We ran PBE0-D3(BJ)/SMD//B3LYP-D4 with 12 explicit outer waters on the dissociation of aqueous [Sn(C$_2$H$_6$O$_7$P$_2$)(H$_2$O)$_2$] into H⁺ and [Sn(C$_2$H$_6$O$_7$P$_2$)(OH)(H$_2$O)]⁻ (ligand, in any protonation state: 1-hydroxyethane-1,1-diphosphonate) (remark: the same calculation in ωB97M-V/SMD missed its lab check; the method's mean absolute error on like measurements is 2.2 log units) and found that its pK_a at 25 °C is 3.5. When the reaction [Ca(C$_2$H$_7$O$_7$P$_2$)(H$_2$O)$_5$]⁺(aq) ⇌ [Ca(C$_2$H$_6$O$_7$P$_2$)(H$_2$O)$_5$](aq) + H⁺(aq) (ligand, in any protonation state: 1-hydroxyethane-1,1-diphosphonate) is calculated with PBE0-D3(BJ)/SMD//B3LYP-D4 with no outer waters and a literature proton hydration energy (remark: the same calculation in ωB97M-V/SMD missed its lab check; the method's mean absolute error on like measurements is 4.1 log units), the pK_a at 25 °C is 1.3. When the acid dissociation [Zn(C$_{10}$H$_{13}$N$_2$O$_8$)]⁻ ⇌ [Zn(C$_{10}$H$_{12}$N$_2$O$_8$)]²⁻ + H⁺ in aqueous solution (ligand, in any protonation state: ethylenediaminetetraacetate) is calculated with PBE0-D3(BJ)/SMD//B3LYP-D4 with no outer waters and a literature proton hydration energy (remark: the same calculation in ωB97M-V/SMD missed its lab check; the method's mean absolute error on like measurements is 4.1 log units), the pK_a at 25 °C is 4.1. We ran ωB97M-V/SMD//B3LYP-D4 with no outer waters and a literature proton hydration energy on the reaction [La(SO$_4$)(H$_2$O)$_8$]⁺ ⇌ [La(SO$_4$)(OH)(H$_2$O)$_6$] + H$_2$O + H⁺ in aqueous solution (ligand, in any protonation state: sulfate) (remark: this method missed its lab check; the method's mean absolute error on like measurements is 4.1 log units) and found that its pK_a at 25 °C is 11.1 and its standard reaction Gibbs energy at 25 °C is 63.2 kJ/mol. We ran ωB97M-V/C-PCM//B3LYP-D4 with no outer waters and a literature proton hydration energy on the dissociation of aqueous [Pt(C$_6$H$_5$N$_3$)(H$_2$O)$_3$]²⁺ into [Pt(C$_6$H$_5$N$_3$)(OH)(H$_2$O)$_2$]⁺ and H⁺ (ligand, in any protonation state: benzotriazole) (remark: the same calculation in ωB97M-V/SMD missed its lab check) and found that its pK_a at 25 °C is -6.4. When the aqueous equilibrium [Ce(C$_2$H$_4$O$_2$)(OH)(H$_2$O)$_7$]³⁺ ⇌ [Ce(C$_2$H$_3$O$_2$)(OH)(H$_2$O)$_6$]²⁺ + H$_2$O + H⁺ (ligand, in any protonation state: acetate) is calculated with LC-ωPBE-D3(BJ)/SMD//B3LYP-D4 with no outer waters and a literature proton hydration energy (remark: the same calculation in ωB97M-V/SMD missed its lab check; the method's mean absolute error on like measurements is 4.1 log units), the pK_a at 25 °C is -6.4. We ran PBE0-D3(BJ)/SMD//B3LYP-D4 with 12 explicit outer waters on [Bi(C$_2$H$_8$N$_2$)(H$_2$O)$_5$]3+ = [Bi(C$_2$H$_8$N$_2$)(OH)(H$_2$O)$_4$]2+ + H+ (aqueous) (ligand, in any protonation state: ethylenediamine) (remark: the same calculation in ωB97M-V/SMD missed its lab check; the method's mean absolute error on like measurements is 2.2 log units) and found that its pK_a at 25 °C is -0.5. We ran r²SCAN-D4/SMD//B3LYP-D4 with 12 explicit outer waters on the loss of H⁺ from [Ca(C$_6$H$_5$O$_2$)(H$_2$O)$_5$]⁺ with uptake of H$_2$O, giving neutral [Ca(C$_6$H$_4$O$_2$)(H$_2$O)$_6$] in aqueous solution (ligand, in any protonation state: catecholate) (remark: the same calculation in ωB97M-V/SMD missed its lab check; the method's mean absolute error on like measurements is 2.6 log units) and found that its pK_a at 25 °C is 7.4. We ran r²SCAN-D4/SMD//B3LYP-D4 with no outer waters and a literature proton hydration energy on the reaction [Au(C$_2$H$_7$NO)(H$_2$O)]⁺(aq) ⇌ [Au(C$_2$H$_7$NO)(OH)](aq) + H⁺(aq) (ligand, in any protonation state: ethanolamine) (remark: the same calculation in ωB97M-V/SMD missed its lab check; the method's mean absolute error on like measurements is 4.0 log units) and found that its pK_a at 25 °C is 3.4. When Ca(C$_2$H$_6$O$_7$P$_2$)(H$_2$O)$_5$(aq) + H$_2$O = Ca(C$_2$H$_5$O$_7$P$_2$)(H$_2$O)$_6$⁻ + H⁺ (ligand, in any protonation state: 1-hydroxyethane-1,1-diphosphonate) is calculated with r²SCAN-D4/SMD//B3LYP-D4 with 12 explicit outer waters (remark: the same calculation in ωB97M-V/SMD missed its lab check; the method's mean absolute error on like measurements is 2.6 log units), the pK_a at 25 °C is 3.4. When the aqueous equilibrium [Sn(C2H3O2)(OH)3(H2O)2] ⇌ [Sn(C2H3O2)(OH)4(H2O)]⁻ + H⁺ (ligand, in any protonation state: acetate) is calculated with PBE0-D3(BJ)/SMD//B3LYP-D4 with no outer waters and a literature proton hydration energy (remark: the same calculation in ωB97M-V/SMD missed its lab check; the method's mean absolute error on like measurements is 4.1 log units), the pK_a at 25 °C is 4.9. When the aqueous equilibrium [Bi(C4H4O6)(H2O)5]⁺ ⇌ [Bi(C4H3O6)(H2O)3] + 2 H2O + H⁺ (ligand, in any protonation state: L-tartrate) is calculated with r²SCAN-D4/SMD//B3LYP-D4 with 12 explicit outer waters (remark: the same calculation in ωB97M-V/SMD missed its lab check; the method's mean absolute error on like measurements is 2.6 log units), the pK_a at 25 °C is 0.4. When [Cr(NH$_2$OH)(H$_2$O)$_5$]3+ = [Cr(NH$_2$OH)(OH)(H$_2$O)$_4$]2+ + H+ (aqueous) (ligand, in any protonation state: hydroxylamine) is calculated with PBE0-D3(BJ)/SMD//B3LYP-D4 with 12 explicit outer waters (remark: the same calculation in ωB97M-V/SMD missed its lab check; the method's mean absolute error on like measurements is 2.2 log units), the pK_a at 25 °C is 0.1. We ran LC-ωPBE-D3(BJ)/SMD//B3LYP-D4 with no outer waters and a literature proton hydration energy on the dissociation of aqueous [Ni(C$_3$H$_4$N$_2$)$_2$(H$_2$O)$_4$]²⁺ into [Ni(C$_3$H$_4$N$_2$)$_2$(OH)(H$_2$O)$_3$]⁺ and H⁺ (ligand, in any protonation state: pyrazole) (remark: the same calculation in ωB97M-V/SMD missed its lab check; the method's mean absolute error on like measurements is 4.1 log units) and found that its pK_a at 25 °C is 11.0. We ran ωB97M-V/SMD//B3LYP-D4 with no outer waters and a literature proton hydration energy on the reaction [Ru(NO$_3$)$_2$(H$_2$O)$_4$]⁺(aq) ⇌ [Ru(NO$_3$)$_2$(OH)(H$_2$O)$_3$](aq) + H⁺(aq) (ligand, in any protonation state: nitrate) (remark: this method missed its lab check; the method's mean absolute error on like measurements is 4.1 log units) and found that its pK_a at 25 °C is -3.4 and its standard reaction Gibbs energy at 25 °C is -19.4 kJ/mol. We ran r²SCAN-D4/SMD//B3LYP-D4 with no outer waters and a literature proton hydration energy on the acid dissociation [Sn(C$_2$H$_6$O$_7$P$_2$)(OH)(H$_2$O)]⁻ ⇌ [Sn(C$_2$H$_4$O$_7$P$_2$)(H$_2$O)$_2$]²⁻ + H⁺ in aqueous solution (ligand, in any protonation state: 1-hydroxyethane-1,1-diphosphonate) (remark: the same calculation in ωB97M-V/SMD missed its lab check; the method's mean absolute error on like measurements is 4.0 log units) and found that its pK_a at 25 °C is 8.4. We ran LC-ωPBE-D3(BJ)/SMD//B3LYP-D4 with no outer waters and a literature proton hydration energy on the reaction [Ru(C$_3$H$_3$O$_4$)(H$_2$O)$_4$]⁺(aq) ⇌ [Ru(C$_3$H$_2$O$_4$)(H$_2$O)$_4$](aq) + H⁺(aq) (ligand, in any protonation state: malonate) (remark: the same calculation in ωB97M-V/SMD missed its lab check; the method's mean absolute error on like measurements is 4.1 log units) and found that its pK_a at 25 °C is 2.3. We ran r²SCAN-D4/SMD//B3LYP-D4 with no outer waters and a literature proton hydration energy on the aqueous equilibrium [Cu(NO3)(H2O)5]⁺ ⇌ [Cu(NO3)(OH)(H2O)4] + H⁺ (ligand, in any protonation state: nitrate) (remark: the same calculation in ωB97M-V/SMD missed its lab check; the method's mean absolute error on like measurements is 4.0 log units) and found that its pK_a at 25 °C is 6.0. We ran PBE0-D3(BJ)/SMD//B3LYP-D4 with 12 explicit outer waters on the aqueous equilibrium [Sr(C2H7O7P2)(H2O)6]⁺ ⇌ [Sr(C2H6O7P2)(H2O)5] + H2O + H⁺ (ligand, in any protonation state: 1-hydroxyethane-1,1-diphosphonate) (remark: the same calculation in ωB97M-V/SMD missed its lab check; the method's mean absolute error on like measurements is 2.2 log units) and found that its pK_a at 25 °C is 1.0. When the reaction [Ba(C$_6$H$_5$O$_2$)(H$_2$O)$_8$]⁺ ⇌ [Ba(C$_6$H$_4$O$_2$)(H$_2$O)$_6$] + 2 H$_2$O + H⁺ in aqueous solution (ligand, in any protonation state: catecholate) is calculated with PBE0-D3(BJ)/SMD//B3LYP-D4 with no outer waters and a literature proton hydration energy (remark: the same calculation in ωB97M-V/SMD missed its lab check; the method's mean absolute error on like measurements is 4.1 log units), the pK_a at 25 °C is 11.7. When the reaction [Cd(H$_3$SiO$_4$)(H$_2$O)$_5$]⁺(aq) ⇌ [Cd(H$_3$SiO$_4$)(OH)(H$_2$O)$_4$](aq) + H⁺(aq) (ligand, in any protonation state: silicate) is calculated with ωB97M-V/SMD//B3LYP-D4 with no outer waters and a literature proton hydration energy (remark: this method missed its lab check; the method's mean absolute error on like measurements is 4.1 log units), the pK_a at 25 °C is 10.4 and the standard reaction Gibbs energy at 25 °C is 59.2 kJ/mol. We ran ωB97M-V/C-PCM//B3LYP-D4 with no outer waters and a literature proton hydration energy on the reaction [Ru(C$_5$H$_7$O$_2$)(H$_2$O)$_4$]⁺(aq) ⇌ [Ru(C$_5$H$_7$O$_2$)(OH)(H$_2$O)$_3$](aq) + H⁺(aq) (ligand, in any protonation state: acetylacetonate) (remark: the same calculation in ωB97M-V/SMD missed its lab check; a structure keeps a stray imaginary mode) and found that its pK_a at 25 °C is 11.9. We ran ωB97M-V/SMD//B3LYP-D4 with 12 explicit outer waters plus a DLPNO-CCSD(T) correction found without them on the reaction [Pt(HSO$_4$)(H$_2$O)$_3$]⁺(aq) ⇌ [Pt(SO$_4$)(H$_2$O)$_3$](aq) + H⁺(aq) (ligand, in any protonation state: sulfate) (remark: the same calculation in ωB97M-V/SMD missed its lab check; the method's mean absolute error on like measurements is 1.9 log units) and found that its pK_a at 25 °C is -4.9. We ran ωB97M-V/SMD//B3LYP-D4 with 12 explicit outer waters on the acid dissociation [Cd(C$_2$H$_5$O$_7$P$_2$)(H$_2$O)$_4$]⁻ ⇌ [Cd(C$_2$H$_4$O$_7$P$_2$)(H$_2$O)$_4$]²⁻ + H⁺ in aqueous solution (ligand, in any protonation state: 1-hydroxyethane-1,1-diphosphonate) (remark: this method missed its lab check; the method's mean absolute error on like measurements is 1.6 log units) and found that its pK_a at 25 °C is 7.8 and its standard reaction Gibbs energy at 25 °C is 44.6 kJ/mol. When the aqueous equilibrium [Bi(CH3N5)(OH)(H2O)4]²⁺ ⇌ [Bi(CH3N5)(OH)2(H2O)3]⁺ + H⁺ (ligand, in any protonation state: 5-aminotetrazolate) is calculated with ωB97M-V/SMD//B3LYP-D4 with 12 explicit outer waters (remark: this method missed its lab check; the method's mean absolute error on like measurements is 1.6 log units), the pK_a at 25 °C is 1.5 and the standard reaction Gibbs energy at 25 °C is 8.6 kJ/mol. We ran LC-ωPBE-D3(BJ)/SMD//B3LYP-D4 with no outer waters and a literature proton hydration energy on the acid dissociation [TaO(C$_3$H$_2$O$_4$)(OH)$_2$(H$_2$O)]⁻ ⇌ [TaO(C$_3$H$_2$O$_4$)(OH)$_3$]²⁻ + H⁺ in aqueous solution (ligand, in any protonation state: malonate) (remark: the same calculation in ωB97M-V/SMD missed its lab check; the method's mean absolute error on like measurements is 4.1 log units) and found that its pK_a at 25 °C is 9.2. When the dissociation of aqueous [Sn(H$_3$SiO$_4$)(OH)$_3$(H$_2$O)$_2$] into H⁺ and [Sn(H$_3$SiO$_4$)(OH)$_4$(H$_2$O)]⁻ (ligand, in any protonation state: silicate) is calculated with LC-ωPBE-D3(BJ)/SMD//B3LYP-D4 with no outer waters and a literature proton hydration energy (remark: the same calculation in ωB97M-V/SMD missed its lab check; the method's mean absolute error on like measurements is 4.1 log units), the pK_a at 25 °C is 5.0. We ran r²SCAN-D4/SMD//B3LYP-D4 with 12 explicit outer waters on the formation of [Ce(C$_3$H$_2$O$_4$)$_2$(OH)(H$_2$O)$_2$]²⁻ from [Ce(C$_3$H$_2$O$_4$)$_2$(H$_2$O)$_4$]⁻ in water with release of H$_2$O and H⁺ (ligand, in any protonation state: malonate) (remark: the same calculation in ωB97M-V/SMD missed its lab check; the method's mean absolute error on like measurements is 2.6 log units; Ce's f orbital was held fixed, which can move it by several kJ/mol) and found that its pK_a at 25 °C is 10.5. When the aqueous equilibrium [Y(C2H5O7P2)(H2O)6] ⇌ [Y(C2H4O7P2)(H2O)4]⁻ + 2 H2O + H⁺ (ligand, in any protonation state: 1-hydroxyethane-1,1-diphosphonate) is calculated with r²SCAN-D4/SMD//B3LYP-D4 with no outer waters and a literature proton hydration energy (remark: the same calculation in ωB97M-V/SMD missed its lab check; the method's mean absolute error on like measurements is 4.0 log units), the pK_a at 25 °C is 7.8. We ran PBE0-D3(BJ)/SMD//B3LYP-D4 with 12 explicit outer waters on the aqueous equilibrium [Hg(NH2OH)(H2O)5]²⁺ ⇌ [Hg(NH2OH)(OH)(H2O)]⁺ + 3 H2O + H⁺ (ligand, in any protonation state: hydroxylamine) (remark: the same calculation in ωB97M-V/SMD missed its lab check; the method's mean absolute error on like measurements is 2.2 log units) and found that its pK_a at 25 °C is 2.4. When aqueous H⁺ dissociation ([Co(CH$_2$N$_5$)$_2$(H$_2$O)$_4$] = [Co(CH$_2$N$_5$)$_2$(OH)(H$_2$O)]⁻ + 2 H$_2$O + H⁺) (ligand, in any protonation state: 5-aminotetrazolate) is calculated with ωB97M-V/SMD//B3LYP-D4 with no outer waters and a literature proton hydration energy (remark: this method missed its lab check; the method's mean absolute error on like measurements is 4.1 log units), the pK_a at 25 °C is 7.8 and the standard reaction Gibbs energy at 25 °C is 44.3 kJ/mol. When the aqueous equilibrium [La(HSO4)(H2O)7]²⁺ + H2O ⇌ [La(SO4)(H2O)8]⁺ + H⁺ (ligand, in any protonation state: sulfate) is calculated with PBE0-D3(BJ)/SMD//B3LYP-D4 with 12 explicit outer waters (remark: the same calculation in ωB97M-V/SMD missed its lab check; the method's mean absolute error on like measurements is 2.2 log units), the pK_a at 25 °C is -1.0.